Simulation summary

| Compound | Space group | Method | Surface formation energy [J/m2] |
|---|---|---|---|
| (111) InFe16Ti4Hf3 surface | P-43m, no. 215 | DFT-r2SCAN | 2.6 |